First-principles data

With DFT (r2SCAN), we obtain for tetragonal Zn5Ni4Mn (P4/mmm) a DOS at the Fermi level of 0.38 per eV per atom.

With r2SCAN+rVV10, we obtain for rhombohedral V3TiSe8 (R-3m) a DOS at the Fermi level of 0.22 per eV per atom.

With DFT (r2SCAN), we obtain for orthorhombic MoPuB4 (Pbam) a DOS at the Fermi level of 0.42 per eV per atom.

Calculations on La2CoPd (Amm2) with DFT (r2SCAN) yield a DOS at the Fermi level of 0.48 per eV per atom.

With DFT (r2SCAN), we obtain for orthorhombic MgLi2SbS4 (Imma) a DOS at the Fermi level of 0.25 per eV per atom.

With DFT (r2SCAN), we obtain for trigonal Nb10Si6C (P-31m) a DOS at the Fermi level of 0.51 per eV per atom.

With DFT (r2SCAN), we obtain for triclinic V2S3 (P-1) a DOS at the Fermi level of 0.26 per eV per atom.

Calculations on tetragonal Bi5Sr8As (I-4) with r2SCAN+rVV10 yield a DOS at the Fermi level of 0.75 per eV per atom.

With r2SCAN+rVV10, we obtain for tetragonal MgLa2SrN (P4/mmm) a DOS at the Fermi level of 1.03 per eV per atom.

Calculations on tetragonal Ga4ZrY (I-4m2) with DFT (r2SCAN) yield a DOS at the Fermi level of 0.24 per eV per atom.

With DFT (r2SCAN), we obtain for tetragonal Zn2Ba3 (P4/mmm) a DOS at the Fermi level of 0.84 per eV per atom.

With DFT (r2SCAN), we obtain for monoclinic Pt3Pd2Ti4 (C2/m) a DOS at the Fermi level of 0.61 per eV per atom.

With DFT (r2SCAN), we obtain for monoclinic Al2Ag4Mg3 (C2/m) a DOS at the Fermi level of 0.25 per eV per atom.

With r2SCAN+rVV10, we obtain for hexagonal AuAgSr2As2 (P-6m2) a DOS at the Fermi level of 0.019 per eV per atom.

Calculations on tetragonal InIr2Y3 (P4/mmm) with DFT (r2SCAN) yield a DOS at the Fermi level of 0.44 per eV per atom.

With DFT (r2SCAN), we obtain for orthorhombic SnZn5Ce2 (Cmcm) a DOS at the Fermi level of 0.59 per eV per atom.

Calculations on Rh4Pt5Cu (P4/mmm) with DFT (r2SCAN) yield a DOS at the Fermi level of 1.17 per eV per atom.

Calculations on Pd3PtAu2 (P4/mmm) with DFT (r2SCAN) yield a DOS at the Fermi level of 0.73 per eV per atom.

Calculations on monoclinic AlGa3Zr3 (C2/m) with DFT (r2SCAN) yield a DOS at the Fermi level of 0.44 per eV per atom.

With DFT (r2SCAN), we obtain for hexagonal In3CoHo8 (P63mc) a DOS at the Fermi level of 0.076 per eV per atom.

Calculations on Ag2ZnAl (Cm) with DFT (r2SCAN) yield a DOS at the Fermi level of 0.22 per eV per atom.

With DFT (r2SCAN), we obtain for orthorhombic Zn2NiLa (Cmcm) a DOS at the Fermi level of 0.42 per eV per atom.

With DFT (r2SCAN), we obtain for hexagonal Sn3IrNi2Sc3 (P-62m) a DOS at the Fermi level of 0.41 per eV per atom.

Calculations on tetragonal AlMoHf6 (I4/mmm) with DFT (r2SCAN) yield a DOS at the Fermi level of 0.75 per eV per atom.